Relaxed structures from a DFT study of C on O's site next to Ga on Al's site in Al2O3 (R-3c)

They can include metastable forms, forms that only their symmetry keeps from distorting, and reference structures, such as a clean host or a free molecule. Many lattices were held, and may come from another functional. Learned potentials proposed many of the starting structures, and made any amorphous part.

A supercell with the defect (75 Al, 1 C, 1 Ga and 113 O atoms, charge +2), relaxed in r2SCAN:
190
Lattice="4.7596 10.9917 -4.3321 7.1393 -9.6178 -4.3321 -11.8989 -1.374 -4.3321" pbc="T T T"
Al 0.008 0.002 -11.075
Al 0.009 -2.741 -10.583
Al -2.367 1.361 -10.572
Al 2.38 1.381 -10.596
O 4.05 -1.225 -9.78
O 1.459 0.009 -9.755
O 4.036 1.295 -9.757
O -3.117 2.858 -9.759
O -0.93 4.12 -9.754
O -3.118 5.379 -9.761
O -3.093 -5.386 -9.748
O -0.869 -4.121 -9.685
O -3.088 -2.864 -9.743
O 1.654 -2.836 -9.746
O -0.726 -1.264 -9.736
O -3.298 0 -9.727
O 6.224 0.038 -9.739
O -0.726 1.259 -9.743
O 1.644 2.863 -9.749
Al -0.039 -5.604 -9.037
Al 2.408 -1.347 -8.959
Al -4.757 -5.502 -8.91
Al -2.378 -1.364 -8.903
Al 7.135 -1.36 -8.898
Al -4.761 2.746 -8.898
Al -0.008 2.748 -8.906
Al 4.744 2.77 -8.902
Al -2.387 6.868 -8.906
Al -4.763 -8.247 -8.432
Al -2.403 -4.112 -8.438
Al -4.758 0.001 -8.41
Al 0.005 -0.001 -8.427
Al 4.776 0.027 -8.433
Al 9.525 -0.003 -8.4
Al -2.385 4.121 -8.417
Al 2.358 4.13 -8.408
Al -4.758 8.244 -8.419
Ga 2.493 -4.083 -8.318
O -3.838 -9.612 -7.587
O -6.421 -8.359 -7.589
O -1.656 -8.334 -7.586
O -4.04 -6.756 -7.592
O 0.702 -6.655 -7.615
O 3.422 -5.611 -7.599
O -6.228 -5.497 -7.588
O -1.447 -5.454 -7.586
O -4.038 -4.234 -7.582
O 5.508 -4.235 -7.581
O -6.409 -2.632 -7.577
O -1.681 -2.642 -7.573
O 7.873 -2.637 -7.576
O 3.272 -2.461 -7.64
O -3.844 -1.376 -7.57
O 0.92 -1.401 -7.579
O 10.449 -1.383 -7.563
O 5.717 -1.336 -7.579
O -6.41 -0.113 -7.583
O -1.646 -0.126 -7.563
O 7.887 -0.107 -7.56
O 3.111 -0.042 -7.612
O -4.032 1.483 -7.577
O 0.729 1.485 -7.585
O 5.505 1.521 -7.59
O 10.261 1.482 -7.577
O -6.222 2.745 -7.58
O -1.46 2.744 -7.586
O 8.088 2.693 -7.553
O 3.314 2.777 -7.579
O -4.038 4.009 -7.579
O 0.721 4.01 -7.582
O 5.511 4.063 -7.632
O -6.407 5.606 -7.574
O -1.654 5.61 -7.592
O 3.088 5.615 -7.567
O -3.841 6.87 -7.581
O 0.89 6.873 -7.571
O -6.407 8.133 -7.58
O -1.66 8.145 -7.584
O -4.034 9.743 -7.59
Al 2.385 -6.876 -6.804
Al 9.514 -2.754 -6.752
Al -7.147 1.359 -6.759
Al -7.132 -6.876 -6.735
Al -2.429 -6.891 -6.739
C 1.327 -4.077 -6.717
Al -4.772 -2.751 -6.731
Al 4.831 -2.725 -6.744
Al -0.141 -2.645 -6.686
Al 7.139 1.35 -6.71
Al -2.376 1.376 -6.741
Al 2.378 1.406 -6.748
Al -4.755 5.498 -6.716
Al -0.014 5.491 -6.736
Al 4.746 5.5 -6.736
Al -2.383 9.633 -6.745
Al 2.466 -1.31 -6.355
Al 2.373 -9.593 -6.257
Al -4.78 -5.488 -6.259
Al 4.787 -5.509 -6.263
Al -7.146 -1.378 -6.252
Al 7.164 -1.363 -6.256
Al -9.548 2.732 -6.287
Al -4.751 2.742 -6.259
Al -0.001 2.739 -6.262
Al -2.369 6.884 -6.266
Al -0.222 -5.454 -6.222
Al -2.439 -1.353 -6.242
Al 4.761 2.743 -6.247
Al 2.361 6.876 -6.221
Al 7.126 6.873 -6.21
O 1.574 -5.24 -5.769
O 1.567 -2.932 -5.687
O 4.018 -9.707 -5.408
O 6.408 -8.136 -5.418
O 1.634 -8.014 -5.429
O -0.952 -6.858 -5.406
O 3.781 -6.84 -5.383
O -3.126 -5.606 -5.42
O 6.418 -5.614 -5.415
O -5.501 -4.006 -5.419
O 4.046 -4.011 -5.429
O -8.071 -2.756 -5.42
O -3.328 -2.735 -5.399
O 6.236 -2.739 -5.416
O -10.259 -1.497 -5.427
O -5.503 -1.474 -5.406
O -0.732 -1.498 -5.384
O 4.045 -1.476 -5.409
O -7.873 0.103 -5.415
O -3.117 0.116 -5.403
O 1.662 0.073 -5.43
O 6.418 0.113 -5.407
O -10.446 1.362 -5.428
O -5.693 1.387 -5.403
O -0.913 1.357 -5.419
O 3.84 1.371 -5.421
O -7.909 2.588 -5.447
O -3.095 2.623 -5.426
O 1.652 2.623 -5.424
O 6.411 2.644 -5.421
O -5.518 4.228 -5.413
O -0.714 4.227 -5.422
O 4.037 4.235 -5.425
O -3.262 5.481 -5.442
O 1.458 5.493 -5.407
O 6.213 5.495 -5.423
O -0.728 6.767 -5.412
O 4.034 6.764 -5.418
O 1.641 8.367 -5.387
O 6.4 8.353 -5.421
O 3.833 9.617 -5.406
O -0.829 -3.969 -5.329
Al 4.781 -8.251 -4.57
Al -9.528 -0.009 -4.584
Al -4.769 0.006 -4.57
Al 0.018 -0.002 -4.572
Al 4.766 0.006 -4.566
Al -2.343 4.095 -4.59
Al 2.383 4.112 -4.586
Al 4.759 8.246 -4.558
Al -2.472 -4.121 -4.528
Al 2.473 -4.108 -4.482
Al -4.786 -2.729 -4.082
Al 4.789 -2.729 -4.099
Al -7.156 1.363 -4.1
Al -2.364 1.363 -4.091
Al 2.389 1.36 -4.099
Al 0.009 5.499 -4.093
Al 4.764 5.498 -4.087
Al 2.444 -6.986 -3.993
Al -0.13 -2.773 -3.985
O 3.079 -5.408 -3.282
O 0.924 -4.114 -3.293
O 3.11 -2.858 -3.267
O 0.742 -1.319 -3.294
O 0.74 1.229 -3.256
O 3.106 2.851 -3.269
O 0.928 4.114 -3.255
O -1.721 -2.85 -3.192
O -4.05 -1.25 -3.237
O -6.223 0.036 -3.232
O -1.453 -0.019 -3.244
O 3.303 -0.006 -3.25
O -4.031 1.259 -3.249
O -1.607 2.827 -3.25
O 3.117 5.385 -3.243
Al -2.415 -1.353 -2.374
Al 2.379 -1.371 -2.405
Al 0.017 2.727 -2.418
Al -0.012 -0.007 -1.92
